Computed values

Formula & Symmetry & System & Theory & Remark & Result & experimental value \\
\hline
tetragonal PbTiO$_{3}$ & #99 & +2% biaxial strain in the (001) plane & DFT-LDA & - & calculated widest gap near the Fermi level 1.544 eV; calculated gap between filled and empty levels 1.544 eV & - \\
Ta3NbC4 & Cmmm & - & DFT (PBEsol) & - & density of states within about 0.4 eV of the Fermi level 0.317 states/eV per atom & - \\
CdZn$_{2}$Se$_{3}$ (010) & #44 & d$_{slab}$ = 6.2 Å & Stillinger-Weber (force field) & - & surface energy 0.91 J/m² & - \\
Sc2GeSiO7 & Cm & - & DFT (r2SCAN) & doubtful: it includes the strain energy of another functional's geometry & formation energy -3.12 eV per atom & - \\
NbVN2 & P-6 & neutral Nb-on-V antisite (site 2 of 3), 36-atom cell, from the pure elements & r²SCAN+D3(BJ)-ATM & - & formation energy 0.06 eV & - \\
Ag$_{2}$Se (100) & #63 & d$_{slab}$ = 4.5 Å & LAK & - & calculated band gap 2.09 eV & bulk Ag2Se (P212121): band gap = 0.08 eV (293 K) \\
ordered InGa$_{0.5}$Al$_{0.5}$O$_{3}$ & #8 & - & DFT-LDA & doubtful: it includes the strain energy of another functional's geometry & energy of mixing from Ga3AlO6 and In3AlO6 in the Cm structure -53.59 meV/atom & - \\
Hf3TiO8 & I-42m & - & WC & doubtful: it includes the strain energy of another functional's geometry & formation energy -3.42 eV per atom & - \\